ωB97X-D3(BJ) run on transition state of the gas-phase oxidative addition Rh(MeCp) + PH3 → RhH(MeCp)(PH2), step 2 of 2 on the triplet surface finished: P–H distance (bond broken in the reaction) = 2.00 Å, MBO of the P–H bond that breaks in the reaction = 0.31, d(Rh–P) for the bond formed by the reaction = 2.21 Å, rhodium-phosphorus bond order from Mayer analysis for the bond that the reaction forms = 0.99, d(Rh–H) for the bond formed by the reaction = 1.59 Å, rhodium-hydrogen bond order from Mayer analysis for the bond that the reaction forms = 0.65